Computed values

compound	symmetry	case	method	remark	result
[In(CHN4)(H2O)5]²⁺ dissolved in water	-	octahedral, singlet, ligand bound by 1 ring N; ligand, in any protonation state: tetrazolate	B3LYP-D4/C-PCM with no outer waters	-	maximum harmonic frequency ω_max 3793 cm-1
amorphous InGaZnO4 (cooled at 3 K/ps)	-	O atom (neighbours Ga at 1.87 Å (which has 5 O), In at 2.10 Å (5 O), In at 2.12 Å (4 O); 2.5 Å from the defect) at an O vacancy holding two H (charge 0; as two H on metals; the missing O was bonded to 3 In and 1 Zn; nearest metals Zn at 1.9 Å, In at 2.2 Å, In at 2.2 Å, In at 2.3 Å and Ga at 3.1 Å)	HSE06 ΔSCF on r²SCAN geometries	not checked against measurements; a learned potential made the glass	E_B(O 1s) − ⟨E_B(O 1s, defect-free film)⟩ -0.21 eV
Cu	Fm-3m	cleavage through a sheet of Se on Cu sites in the (111) plane, 4.52 Se per nm² or 1 per 4 primitive cells of the plane, neutral cell, cut between atomic planes 2.06 Å apart	r2SCAN	not checked against measurements	Griffith work of fracture after relaxation (both fracture surfaces together) 1.734 J m⁻²
one Mg atom on unsupported monolayer h-BN with a four-atom pore (one N and its three neighbours missing)	-	adatom at its binding site	r²SCAN+rVV10	this method missed its lab check	vertical distance from the sheet midplane 0.00 Å
monoclinic HfO2	P21/c	interstitial Co, charge +3, spin 1, about Ci symmetry, nucleus: O with 1 Co at 1.82 Å and 3 Hf at 2.18 to 2.24 Å, 1.82 Å from the atom with the most spin, mean of 2 alike	r²SCAN on HSE06 geometries	-	C_Q(¹⁷O) -4.52 MHz; Voronoi atomic spin population ρ 0.042 electrons
gaseous Nb(NtBu)(OiPr)3	-	-	PBE0-D3(BJ)	-	central-atom-to-ligand Nb-N distance 1.758 Å; central-atom-to-ligand Nb-O distance 1.897 Å; intrinsic atomic orbital (IAO) charge of the central Nb atom 1.56 e; Q_Bader of the central Nb 2.61 e
cadmium-doped ZnO, hexagonal BN-like polymorph with planarity enforced, 25% cation-site doping	-	zero stress, one Zn36Cd12O48 special quasirandom structure (SQS)	r²SCAN+rVV10	not checked against measurements	cell parameter a 3.511 Å; cell length c 4.552 Å
a-Si3N4 slab terminated by NH2 (4.3 nm⁻²) and NH (4.3 nm⁻²)	-	tetrakis(dimethylamido)molybdenum adsorbed on a full inhibitor layer of acetylacetone (enol) (bound by Hacac + NH2* → C5H7O2* + NH3; 3.4 per nm²), 1.16 nm² periodic slab, gas held at 10 Pa	transition-state theory on r²SCAN+rVV10	not checked against measurements; one patch of a glass that a learned potential made; the slab has a lower form; with estimated vibrations	log10 θ_eq of the intact molecule at 250 °C, neglecting reactions -6.9
amorphous oxide with a metal composition of In:Ga:Zn = 2:2:1	-	O atom (neighbours Ga at 1.82 Å (which has 4 O), Ga at 1.97 Å (4 O), In at 2.13 Å (6 O), Zn at 2.30 Å (5 O)), quenched structure 4, no defects, broadening of 1 eV, energy axis shifted so the ZnO peak matches experiment	LAK with a full core hole on r²SCAN geometries	not checked against measurements; a learned potential made the glass	absolute height of the 1st of 4 peaks in the oxygen K-edge absorption spectrum 1.09 Mb; X-ray absorption cross-section σ at the 2nd of 4 O K-edge peaks 0.79 Mb; oxygen K-edge X-ray absorption cross section at peak 3 of 4 0.45 Mb; absolute height of the 4th of 4 oxygen K-edge XAS peaks 0.44 Mb
diamond cubic Si	Fd-3m	C(Si)-S(Si) pair, charge 0, atom: C with 3 Si at 1.86 to 1.87 Å, part of the defect	PBEsol ΔSCF on r²SCAN geometries	such values missed their lab check; one k-point can split like atoms by about 0.3 eV	C 1s core-level shift with respect to C_Si in the 0 charge state -1.76 eV
K4P3	Cmcm	relaxed using the r2SCAN functional, a the shortest axis and c the longest	PBEsol + Boltzmann transport with a constant mean free path	the same calculation in r2SCAN missed its lab check; without dispersion, so weakly bound layers or chains may lie too far apart; a component's sign depends on the scattering that is assumed; so anisotropic that a polycrystal's value can lie far from the mean; numerically unsure, as it hardly conducts in one direction	initial slope dρ_H/dB of the ordinary Hall resistivity for B ∥ a at 295 K (negative if electron-like) 116 ×10⁻¹⁰ m³/C; weak-field ordinary Hall coefficient at 295 K with the magnetic field along the b axis -1.46 ×10⁻¹⁰ m³/C; ordinary weak-field Hall coefficient at 295 K with the field along the c axis (negative for electron-like carriers) -5.15 ×10⁻¹⁰ m³/C; ordinary Hall effect (OHE) coefficient averaged over orientations at 295 K (weak field, negative for electrons) 36.6 ×10⁻¹⁰ m³/C
isolated S⁰–W⁰ atom pair	-	lowest-energy state found, with respect to the isolated atoms	scalar-relativistic LDA	not checked against measurements	E_int at R = 0.25 Å 10899.4 eV; E_int at R = 0.3 Å 6936.7 eV; E_int at R = 0.35 Å 4635.9 eV; E_int at R = 0.4 Å 3211.0 eV; E_int at R = 0.45 Å 2265.3 eV; E_int at R = 0.5 Å 1623.1 eV
gas-phase reaction Li(NEt2) → Li + NEt2	-	-	a collision-limit estimate on ωB97M-V//PBE0-D3(BJ)	not checked against measurements	upper-bound log10 k(p→∞) at 200 °C, with k in s⁻¹ -11.2; upper-bound log10 k(p→∞) at 300 °C, with k in s⁻¹ -6.4; upper-bound log10 k(p→∞) at 400 °C, with k in s⁻¹ -3.0
yttrium-doped AlN, hexagonal BN-like polymorph with planarity enforced, 50% cation-site doping	-	zero stress, one Al24Y24N48 special quasirandom structure (SQS)	r²SCAN+rVV10	-	effective coordination number (ECN) of Al 3.7; mean bond length around Al 1.956 Å; effective coordination number (ECN) of Y 4.6; mean bond length around Y 2.280 Å; effective coordination number (ECN) of N 3.5; mean bond length around N 2.067 Å
Pca2₁ ZrO2 with 6.25% Gd on cation sites, compensated by vacancies on 1.56% of O sites	-	(111) film, 0% biaxial strain, Zr30Gd2O63 SQS cell, single domain, axis 1 = long axis, axis 3 ∥ P (fluorite reference)	LDA	not checked against measurements	stiffness matrix element C44 72 GPa; stiffness matrix element C55 76 GPa; stiffness matrix element C66 112 GPa
wz-AlN:Ca,Ti with 4.17% Ca and 4.17% Ti as percentages of all cation sites	-	zero stress, one Al44Ca2Ti2N48 special quasirandom structure (SQS)	PBEsol	the same calculation in r2SCAN+rVV10 missed its lab check	high-frequency dielectric constant perpendicular to the c axis 4.82; ε_zz^∞ (z ∥ c) 5.08